Computed values

Crystal; Symmetry; System; Functional; Remark; Result
an O vacancy in amorphous In-Ga-Zn oxide (In:Ga:Zn = 2:1:3); -; 162-atom sample no. 3, Fermi level at the conduction band minimum, against ½O2; HISS; "a learned potential made the glass; not checked against measurements; corrected for the glass's own relaxation"; formation energy of the energetically most favourable site, charge +2 2.21 eV
diamond cubic elemental silicon; -; tellurium on a lattice site, +1 charge state with 1 unpaired e⁻, excluding scattering by free carriers; r2SCAN + T-matrix and Boltzmann transport; "this method missed its lab check on dopants that give free carriers; leaves out scattering by the defect's spin or reorientation; rough, as it's largely extrapolated to long waves; sensitive to a small gap between the defect's levels"; κ_lat(300 K) at a defect concentration of 1×10²¹ cm⁻³ 19.5 W/(m·K)
gas-phase protolysis RuCp2 + N2H4 → Ru(NH2NH)Cp + CpH; -; -; ωB97M-V//ωB97X-D3(BJ); "this method missed its lab check on activation energies; the saddle lies below the separated products; part of the path wasn't followed, so the barrier may be higher"; singlet TS enthalpy relative to isolated reactants (T = 298 K) 195.7 kJ/mol
gas-phase reaction Co(CO)2(NO)(N2) → Co(CO)2(NO) + N2; -; -; a collision-limit estimate on ωB97M-V//PBE0-D3(BJ); "not checked against measurements; the functionals disagree widely; spin-contaminated"; log₁₀ of the upper-bound high-pressure-limit rate coefficient in s⁻¹ at 200 °C 12.8
electron-impact ion-pair formation of Co⁺ and O⁻ from gas-phase CoO; -; -; ωB97M-V//ωB97X-D3(BJ); "not checked against measurements; unsure, as CCSD(T) disagrees"; 0 K thermochemical threshold energy 9.84 eV
the aqueous cleavage of the Si-N bond of Si(NH2)F2-N(SiH3)2 (a cluster model of silicon nitride) by water; -; 3 further explicit waters, in pure water, associative path; LC-ωPBE-D3(BJ)/SMD//B3LYP-D4; this method missed its lab check; "complexation free energy at 25 °C (reactant complex minus separated reactants) 21.0 kJ/mol; Gibbs free energy of the first transition state (Si-O bond formation) relative to the separated reactants at 25 °C 35.9 kJ/mol; G(first intermediate, adduct) − G(separated reactants) at 25 °C 22.1 kJ/mol; TS2 free energy vs. free reactants (3 H transfers, 25 °C) 25.7 kJ/mol; Gibbs free energy of the second intermediate (adduct) relative to the separated reactants at 25 °C -22.6 kJ/mol; Gibbs free energy of TS3 (Si-O bond formation) relative to the separated reactants at 25 °C -5.6 kJ/mol"
the reaction CF3C(O)CC(CF3)O* → CF2C(O)CC(CF3)O* + F* on Cu(111); -; -; harmonic transition-state theory on RPBE//rev-vdW-DF2; -; "log10 k_fwd (s⁻¹) at 200 °C 1.2; log10 k_fwd (s⁻¹) at 300 °C 3.3; log10 k_fwd (s⁻¹) at 400 °C 4.8; log₁₀(k_−1/s⁻¹), reverse step, per site with θ = 1 for each reacting adsorbate, T = 300 °C 10.4"
atomic O coadsorbed with 7.1 preadsorbed C atoms per nm² on Mo(110); -; surface cell area 1.12 nm²; r2SCAN+rVV10//rev-vdW-DF2; "the same calculation in rev-vdW-DF2 missed its lab check on clean surfaces; the surface itself rearranges; the layer rearranges into a lower form than its reference; the layer has a lower arrangement that the search missed; the search may have missed a lower arrangement of the layer; may include a further rebuilding of the surface"; "E_form using H2O gas and H2 gas as references -1.99 eV; shift in adsorption energy vs. the clean surface (positive if weaker) -0.07 eV"
gaseous NHCl2; -; name: dichloroamine; binary-encounter-Bethe (BEB) theory on Hartree-Fock orbitals with an ωB97M-V threshold; not checked against measurements; "Maxwellian-averaged ionization rate coefficient at an electron temperature of 2 eV 1.5e-16 m³/s; Maxwellian-averaged ionization rate coefficient at an electron temperature of 3 eV 1.4e-15 m³/s; Maxwellian-averaged ionization rate coefficient at an electron temperature of 5 eV 9.8e-15 m³/s; Maxwellian-averaged ionization rate coefficient at an electron temperature of 10 eV 5.4e-14 m³/s"
α-pentatantalum trisilicide; I4/mcm; r2SCAN-optimized geometry; DFT (r2SCAN); -; Fermi velocity averaged over the Fermi surface 5.63 ×10⁵ m/s
clean (0001) facet of Co; -; "bis(ethylcyclopentadienyl)ruthenium adsorbed on a full inhibitor layer of aniline (bound by aniline → C6H6N* + ½ H2; 2.0 per nm²), less one molecule per cell,, surface cell area 1.47 nm², p = 10 Pa"; transition-state theory on optB88-vdW//r2SCAN+rVV10; "not checked against measurements; with estimated vibrations"; log10 θ_mol,eq (fractional, non-reactive) at 250 °C -3.8
gas-phase insertion reaction of SiH2 with In(CH3)3 giving In(SiH2CH3)(CH3)2; -; -; r2SCAN-D4//ωB97X-D3(BJ); -; 298 K reaction enthalpy -289.8 kJ/mol
β-Si3N4(0001) with 6.0 NH2 and 6.0 NH per nm²; -; band of the less bonded N-H stretch of hydrogen-bonded NH2 bonded to Si (one mode per cell) at the reacting site after the step N-H* + Hf(NMe2)4 → N-Hf(NMe2)3* + HNMe2, 1.5 nm² cell; DFT (PBEsol); the product may have lower forms; average length of the bonds undergoing the stretching vibration 1.022 Å
rutile germanium oxide; P42/mnm; aluminum interstitial, at the energy minimum of the migration path; DFT (r2SCAN); not checked against measurements; "relaxation volume in charge state +3 with the Fermi level at the valence band maximum 16.2 Å^3; relaxation volume of the defect with charge +3, electron chemical potential at the CBM 40.9 Å^3"
H3O⁺-mediated Si–N bond hydrolysis in Si(NH2)3–NHBH2 (SiBN cluster model) in aqueous solution; -; plus 3 explicit H2O, etchant conc. 1 M, proceeding associatively; ωB97M-V/SMD//B3LYP-D4; this method missed its lab check; "electronic energy of INT3 (adduct) relative to the separated reactants -198.8 kJ/mol; electronic energy of the fourth transition state relative to the separated reactants (Si-N breaks and 3 H transfers) -65.9 kJ/mol; relative electronic energy of the product complex (separated reactants set to zero) -206.5 kJ/mol"
Yb-substituted wurtzite GaN (8.33% cation-site substitution); -; zero stress, single Ga44Yb4N48 SQS, lowest-energy unconstrained switching path found, 48 f.u. reversed; r2SCAN+rVV10; 4f levels left out; "VTS per cation 23.98 Å^3; c/a ratio at the transition state 1.633; calculated energy band gap (at the transition state) 2.2 eV"